Simulation summary

Calculations on Re substituting for Ti in antiferrodistortive strontium titanate (charge 0, spin 3/2, about C4h symmetry, nucleus: Ti with 6 O at 1.93 to 1.96 Å, 3.92 Å from the atom with the most spin, mean of 6 alike) with HSE06 hybrid DFT (remark: hardly checked against measurements for such a metal; much of the isotropic part may be the PAW potential's error; some of the distortion may be the host's own; the orbital term is left out, and may be large) yield a principal titanium-47 hyperfine parameter closest to zero of 0.93 MHz, a ⁴⁷Ti principal hyperfine coupling constant (intermediate in magnitude) of 1.28 MHz, a largest-magnitude principal value of the ⁴⁷Ti hyperfine tensor of 1.29 MHz and a core-polarization contribution to the ⁴⁷Ti isotropic hyperfine coupling of 0.83 MHz.